Simulation summary

- (001) rocksalt YN surface (Fm-3m), d_slab = 12.1 Å: PBEsol electron affinity χ 3.17 eV
- (110) TiS2 surface (I-42d), d_slab = 9.6 Å: PBE (remark: doubtful: the cells may differ in a second way, such as a distortion that only some of them made, so their differences needn't come from the stated change) electron affinity χ 5.34 eV
- (10-10) Sc2InN3 surface (P-3m1), d_slab = 14.0 Å: r2SCAN electron affinity χ 3.26 eV
- H4MgCdO4 (C2/m), sheet, 2 layers: r2SCAN+D4 electron affinity χ 1.17 eV
- rock-salt RbF (Fm-3m), (001) surface, 8.6 Å film: SCAN electron affinity χ 0.41 eV
- (010) AgBiS surface (Pnma), d_slab = 4.4 Å: PBEsol electron affinity χ 4.62 eV
- MgCl2 (Pmma), sheet, 3 layers: LDA electron affinity χ 3.58 eV
- ordered InTe0.5Se0.5 (R3m), two-dimensional crystal, 1 layer thick: PBE+D3 (remark: doubtful) electron affinity χ 4.26 eV
- Pb3S2Se (Immm), (010) surface, 12.0 Å film: HSEsol electron affinity χ 3.30 eV
- orthorhombic Sb2Se3, two-dimensional crystal, 2-layer stack: TPSS electron affinity χ 4.23 eV [experimental value: Sb2Se3 (Pnma): electron affinity 4.15 eV]
- (001) rocksalt ScN surface, d_slab = 9.0 Å: PBE electron affinity χ 3.44 eV
- MgO (Fm-3m), (110) surface, 10.5 Å film: HSE06 electron affinity χ 2.10 eV [experimental value: MgO (Fm-3m): electron affinity 0.85 eV]
- (100) Te5Se surface (C2), d_slab = 11.8 Å: r2SCAN+rVV10 electron affinity χ 4.59 eV
- (11-20) PbCdSeTe surface (R3m), d_slab = 4.3 Å: r2SCAN electron affinity χ 3.32 eV
- (001) B1 CsI surface, d_slab = 3.8 Å: r2SCAN electron affinity χ 0.96 eV [experimental value: CsI (Pm-3m): electron affinity 0.1 eV]
- In2AlGaSe2Te2, two-dimensional crystal: PBE0@PBE (remark: doubtful) electron affinity χ 3.99 eV
- orthorhombic BaCl2 (Pnma), (010) surface, 4.7 Å film: PBE0@PBE electron affinity χ 1.30 eV
- GeS, two-dimensional crystal: r2SCAN electron affinity χ 3.30 eV
- InGaSe2 (P3m1), sheet, 1 layer: HSE06@PBE (remark: doubtful) electron affinity χ 3.93 eV
- (10-10) wurtzite CdSe surface (P63mc), d_slab = 7.6 Å: HSE06+D3(BJ) electron affinity χ 4.08 eV [experimental value: CdSe (hexagonal, P63mc): electron affinity 4.95 eV]
- SnO (Pmn21), two-dimensional crystal, 3-layer stack: LDA electron affinity χ 3.59 eV [experimental value: SnO (P4/nmm): electron affinity 3.8 eV (printed film about 4 nm thick, UPS)]
- (11-20) MnZnS2 surface (P3m1), d_slab = 7.7 Å: PBEsol (remark: not the ground state) electron affinity χ 4.54 eV
- (010) InAl4P3As2 surface (Cm), d_slab = 4.0 Å: PBE+D3(BJ) electron affinity χ 3.68 eV
- PbGeO2 (Pc), two-dimensional crystal, 2-layer stack: HSE06@PBE electron affinity χ 2.35 eV
- (11-20) ordered ZnSe0.5S0.5 surface (P3m1), d_slab = 9.7 Å: PBE electron affinity χ 3.21 eV
- SnSiO4 (Cmmm), (010) surface, 16.1 Å film: PBEsol electron affinity χ 5.71 eV
- GeSiCSn (P3m1), (11-20) surface, 3.7 Å film: LDA electron affinity χ 4.26 eV
- (110) PtF4 surface (Fdd2), d_slab = 13.5 Å: AM05 electron affinity χ 8.07 eV
- ordered GeS0.5Se0.5, two-dimensional crystal: r2SCAN electron affinity χ 3.20 eV
- (100) HfSiO4 surface (Pmn21), d_slab = 7.5 Å: HSE06@PBE electron affinity χ 2.27 eV
- (11-20) YScAlN3 surface (P3m1), d_slab = 7.9 Å: LDA electron affinity χ 2.80 eV
- (001) rocksalt PbSe surface, d_slab = 9.3 Å: PBEsol electron affinity χ 3.77 eV [experimental value: PbSe (Fm-3m): electron affinity 4.2 eV]